First-principles data

1. ZrAl in P4/mmm: DFT (LDA) DOS within ~0.4 eV of EF 0.731 states/eV per atom
2. HfZr2B6 in R-3m: PET-OMAD-S (machine-learned potential) bulk modulus 227 GPa
3. zinc-blende HgSe: DFT-PBEsol volumetric mass density 7.999 g cm⁻³, mean NN distance 2.661 Å, lattice parameter along the a axis 6.146 Å, mean bond length between the Hg site and its 4 nearest neighbours 2.661 Å [expt.: density = 8.24 g/cm³ (tiemannite, calculated from X-ray cell), a = 6.08 Å (zincblende)]
4. AlAs, uniaxial strain ε = +1.5% along [111]: DFT-PBEsol calculated Eg (direct) 1.738 eV [expt.: unstrained AlAs (F-43m): smallest direct gap = 3.0 eV (298 K)]